transition-state theory on rev-vdW-DF2//r2SCAN+rVV10 predicts that bis(cyclopentadienyl)dihydridomolybdenum adsorbed on a full inhibitor layer of (dimethylamino)trimethylsilane (bound by SiMe3(NMe2) + H* → SiC3H9* + C2H7N; 2.8 per nm²), less one molecule per cell, on amorphous SiO2 with 4.1 OH per nm² (1.45 nm² cell) (remark: not checked against measurements; one patch of a glass that a learned potential made; the slab has a lower form; with estimated vibrations) has an Ea(molecular desorption, 250 °C) in the Arrhenius rate law of 0.55 eV, a log10(k_des/s⁻¹) for molecular desorption at 150 °C of 10.4, a log10(k_des/s⁻¹) for molecular desorption at 250 °C of 11.7 and a log10(k_des/s⁻¹) for molecular desorption at 350 °C of 12.5.